DFT results

With GGA-PBEsol, we obtain for a sodium-for-hafnium substitution in ordered Hf$_{0.5}$Ti$_{0.5}$Rh$_3$ (space group P4/mmm, No. 123) (sublattice concentration 1/4) a density of electronic states g(E) within roughly 0.4 eV on either side of the Fermi level of 0.928 states/eV per atom.
With WC, we obtain for ordered Sr$_{0.125}$Ca$_{0.875}$ (space group Fm-3m, No. 225) a density of electronic states g(E) within roughly 0.4 eV on either side of the Fermi level of 1.241 states/eV per atom.
With MS0, we obtain for Ti$_6$PdSb (space group Pm-3, No. 200) a density of electronic states g(E) within roughly 0.4 eV on either side of the Fermi level of 1.061 states/eV per atom.
Calculations on Mg$_3$Au$_2$In$_3$Ge (space group Cm, No. 8) with DFT-LDA yield a density of electronic states g(E) within roughly 0.4 eV on either side of the Fermi level of 0.340 states/eV per atom.
Calculations on Mg2MnCoNi4N2 (space group I4/mmm) with vdW-DF2 (remark: not the ground state) yield a density of electronic states g(E) within roughly 0.4 eV on either side of the Fermi level of 0.782 states/eV per atom, a spin polarisation near the Fermi level of -14.06 %, a max. atomic spin moment m$_s$ of 2.678 μ_B and a mixing enthalpy with respect to P4/mmm MgCoNi$_2$N and P4/mmm MgMnNi$_2$N of -0.177 meV atom⁻¹.
With MS0, we obtain for an antimony-for-lead substitution in Ba$_3$ScPb$_2$O$_9$ (space group P-3m1, No. 164) (sublattice concentration 1/4) a density of electronic states g(E) within roughly 0.4 eV on either side of the Fermi level of 0.551 states/eV per atom.
With optB88-vdW, we obtain for orthorhombic Pt$_3$Si a density of electronic states g(E) within roughly 0.4 eV on either side of the Fermi level of 0.330 states/eV per atom.
With optB88-vdW, we obtain for neutral interstitial boron in Ir$_7$Si (space group Fm-3m, No. 225) (cell size N$_{atoms}$ = 32) a density of electronic states g(E) within roughly 0.4 eV on either side of the Fermi level of 0.726 states/eV per atom.
With r2SCAN-L, we obtain for a neutral S-on-C antisite in V4C2PS (space group P-6m2) (32-atom cell) a density of electronic states g(E) within roughly 0.4 eV on either side of the Fermi level of 0.666 states/eV per atom.
With GGA-PBEsol, we obtain for a neutral cobalt antisite on the tin site in CoPt$_6$Sn (space group P4/mmm, No. 123) (cell size N$_{atoms}$ = 32) a density of electronic states g(E) within roughly 0.4 eV on either side of the Fermi level of 1.118 states/eV per atom, a spin polarisation near the Fermi level of -7.81 % and a max. atomic spin moment m$_s$ of 2.171 μ_B.
Calculations on a palladium-for-gold substitution in Ca$_2$PtAu (space group P4/mmm, No. 123) (sublattice concentration 1/8) with r²SCAN yield a density of electronic states g(E) within roughly 0.4 eV on either side of the Fermi level of 0.400 states/eV per atom.
Calculations on a neutral nickel vacancy defect in Pt$_3$Ni (space group P-6m2, No. 187) (cell size N$_{atoms}$ = 36) with GGA-PBEsol yield a density of electronic states g(E) within roughly 0.4 eV on either side of the Fermi level of 1.506 states/eV per atom, a spin polarisation near the Fermi level of -33.00 %, a total spin moment m$_s$ of the cell of 12.82 μ_B and a max. atomic spin moment m$_s$ of 0.897 μ_B.